[PBEsol] MoPd₆Zn in P4/mmm, no. 123, neutral boron interstitial defect (Bᵢ), 32-atom cell, from the pure elements: defect formation energy = 0.34 eV
[LAK] CuGa₅ in I4/mcm, no. 140, neutral native copper interstitial (Cuᵢ), 24-atom cell, Cu-rich (remark: doubtful: it includes the strain energy of another functional's geometry): defect formation energy = 0.91 eV
[SevenNet-0 (machine-learned potential)] Sn₃BiTe₄ in R-3m, no. 166, neutral native tin interstitial (Snᵢ), 32-atom cell, from the pure elements: defect formation energy = 1.18 eV
[PBEsol] LuTaN₂O in Pmc2₁, no. 26, neutral nitrogen vacancy (VN) (site 1 of 3), 40-atom cell, from the pure elements: defect formation energy = 3.30 eV
[LDA] Ba₄PtPdBr₂ in P2/m, no. 10, neutral platinum vacancy (VPt), 32-atom cell, from the pure elements (remark: doubtful: it includes the strain energy of another functional's geometry): defect formation energy = 1.79 eV
[BEEF-vdW] ScPd₄CuGa₂ in P4/mmm, no. 123, neutral copper vacancy (VCu), 32-atom cell, from the pure elements (remark: doubtful: it includes the strain energy of another functional's geometry): defect formation energy = 0.45 eV
[r2SCAN] Hg₂Zn₅Se₂Te₅ in P1, no. 1, neutral tellurium-on-selenium antisite defect (TeSe) (next to 4 Zn), 28-atom cell, from the pure elements: defect formation energy = 0.42 eV
[r²SCAN+SOC] Ga3Al4P6Sb in R3m, neutral Sb-on-P antisite (site 4 of 6), 42-atom cell, from the pure elements (remark: doubtful: it includes the strain energy of another functional's geometry): defect formation energy = 0.91 eV